NiCu₃ (110) (Pmmm), 4.2 Å thick film by DFT (r2SCAN) (remark: doubtful: it includes the strain energy of another functional's geometry) → surface energy 1.72 J/m2
AuTlSe₂ (100) (I4̄m2), 9.1 Å thick film by DFT (LDA) (remark: doubtful: it includes the strain energy of another functional's geometry) → surface energy 0.18 J/m2
In₂NP (112̄0) (P3m1), 7.8 Å thick film by LAK (remark: doubtful: it includes the strain energy of another functional's geometry) → surface energy 0.50 J/m2
K2S (Fm-3m), (111) surface, 12.9 Å film by CHGNet 0.3.0 (machine-learned potential) → surface energy 0.10 J/m2
NaLuS₂ (112̄0) (R3̄m), 5.8 Å thick film by DFT (PBE) (remark: doubtful: it includes the strain energy of another functional's geometry) → surface energy 1.01 J/m2
Zr₃CN₂ (001) (Immm), 14.6 Å thick film by DFT (PBE) (remark: doubtful: it includes the strain energy of another functional's geometry) → surface energy 2.38 J/m2
Nb₂TaCN₂ (110) (I4mm), 8.8 Å thick film by DFT (LDA) (remark: doubtful: it includes the strain energy of another functional's geometry) → surface energy 1.66 J/m2
ZnHfO₃ (112̄0) (R3c), 10.6 Å thick film by PET-OMat-S (machine-learned potential) → surface energy 1.25 J/m2
layered perovskite LiLaTiO₄ (100), 3.8 Å thick film by DFT (PBE) → surface energy 0.62 J/m2
half-Heusler ScAuSn (110), 16.1 Å thick film by DFT (r2SCAN) → surface energy 1.45 J/m2
PtCu (112̄0) (P6̄m2), 4.1 Å thick film by DFT (PBE) → surface energy 1.86 J/m2
Ti₂CSi (100) (P2₁/m), 9.3 Å thick film by DFT (PBE) → surface energy 1.39 J/m2